Calculated properties

formula	space group	system	functional	remark	result
4H-SiC	P63mc	interstitial C next to interstitial O, 4H polytype, charge +2, Cs symmetry, local vibrational mode: the 6th highest of 6 found about its light atoms, in a phonon gap	r2SCAN	its lab check passed, but had no case like this; further local modes may be missing	harmonic frequency ω 661 cm^-1; harmonic wavenumber after ¹⁶O → ¹⁸O isotopic substitution of the defect's oxygen 651 cm^-1; harmonic vibrational frequency with silicon-30 substituted for silicon-28 at a site 1.74 Å from the defect's oxygen atom 656 cm^-1
MgO	-	vacancy–B defect pair (V_O–B_Mg), charge +3, Cs symmetry, local vibrational mode: the 3rd highest of 4, mostly of atoms other than the defect's B	RPBE at r2SCAN's lattice	its lab check passed, but had no case like this	harmonic frequency ω 847 cm^-1
alpha-Al2O3	R-3c	C on Al's site next to Y on Al's site, charge +1, C1 symmetry, local vibrational mode: the highest of 3	RPBE at r2SCAN's lattice	its lab check passed, but had no case like this	harmonic frequency ω 1404 cm^-1
otherwise H-covered Si(001)-2×1	-	band of the Si-Cl stretch of Cl bonded to Si (2 modes per cell) at the reacting site after the step SiH2Cl2(g) → SiH2Cl* + Cl* (at the two atoms of one dimer (bare Si and bare Ge)), 2.4 nm² cell	rev-vdW-DF2	the product may have lower forms	intensity-weighted band centre (harmonic) 520 cm^-1
α-cristobalite SiO2(101) with 4.9 single silanols per nm²	-	band of the antisymmetric Si-O stretch of O bonded to two Si (one mode per cell) at the reacting site after the step O-H* + SiH2I2 → O-SiH2I* + HI, 1.6 nm² cell	r2SCAN+rVV10	such values missed their lab check in r2SCAN+rVV10; the product may have lower forms	harmonic frequency ω 1172 cm^-1; ν̃_harm with H replaced by ²H 1167 cm^-1
hydroxylated monoclinic HfO2(-111) slab carrying 2.3 bridging and 2.3 terminal OH groups per square nanometer	-	band of the Mo-C stretch of C bonded to Mo and O (one mode per cell) at the reacting site after the step Mo(CO)6 → Mo(CO)5* + CO, A_cell = 1.3 nm²	r2SCAN+rVV10	such values missed their lab check in r2SCAN+rVV10; the product may have lower forms	harmonic frequency ω 480 cm^-1; ν̃_harm with H replaced by ²H 480 cm^-1
GaN	-	H–Sc defect pair (H_i–Sc_Ga), charge +1, Cs symmetry, local vibrational mode: the 3rd highest of 5, a bend or wag of H across its bond to N	r2SCAN	-	harmonic frequency ω 965 cm^-1
NH2/NH-terminated β-Si3N4(0001) (6.0 NH2 nm⁻², 6.0 NH nm⁻²)	-	loss peak (mostly the bend of NH bonded to two Si) in the infrared difference spectrum (after less before, reacting groups only, field normal to the surface, 20 cm-1 line width) of the step N-H* + SiMe2(NMe2)2 → N-SiMe2(NMe2)* + HNMe2, A_cell = 1.5 nm²	r2SCAN+rVV10	such values missed their lab check in r2SCAN+rVV10; the product may have lower forms	harmonic frequency ω 1213 cm^-1
bixbyite In2O3	No. 206	substitutional N impurity at the O site, charge +2, C1 symmetry, local vibrational mode: the only one, mainly a stretch of O-N	PBEsol at r2SCAN's lattice	its lab check passed, but had no case like this	harmonic frequency ω 966 cm^-1
(2×1)-reconstructed Ge(100) surface with each dimer capped by one OH and one H and all OH on the same side of the row	-	gain peak (mostly the antisymmetric deformation of CH3 bonded to C) in the infrared difference spectrum (after less before, reacting groups only, field normal to the surface, 20 cm-1 line width) of the step O-H* + Hf(NEtMe)4 → O-Hf(NEtMe)3* + HNEtMe, A_cell = 1.3 nm²	r2SCAN+rVV10	the product may have lower forms	harmonic frequency ω 1469 cm^-1
β-Ga2O3	-	H–H defect pair (H_i–H_i), charge 0, Cs symmetry, local vibrational mode: the 3rd highest of 4, mainly a rattling of the whole H2 molecule	r2SCAN	the structure may be metastable in r2SCAN	harmonic frequency ω 956 cm^-1
molybdenite (MoS2)	No. 194	vacancy–N defect pair (V_S–N_S), 2H polytype, at the measured lattice, charge +1, C3v symmetry, local vibrational mode: the 2nd highest of 2	PBEsol	the structure may be metastable in r2SCAN; may lie within the host's longitudinal optical band	harmonic frequency ω 493 cm^-1
InGaZnO4	No. 10	vacancy–Si defect pair (V_O–Si_Ga), Ga and Zn ordered in rows, charge +1, C1 but nearly Cs symmetry, local vibrational mode: the 3rd highest of 4	PBEsol at r2SCAN's lattice	its lab check passed, but had no case like this	harmonic frequency ω 840 cm^-1
saturated AlN(10-10) with one Al–NH2 bond per topmost Al and one N–H bond per topmost N	-	band of the rock of CH3 bonded to N (mixed with the rock of CH3 bonded to C; the highest in wavenumber of 3 such; 3 modes per cell) at the reacting site after the step N-H* + Hf(NEtMe)4 → N-Hf(NEtMe)3* + HNEtMe, A_cell = 0.9 nm²	rev-vdW-DF2	the product may have lower forms	intensity-weighted band centre (harmonic) 1196 cm^-1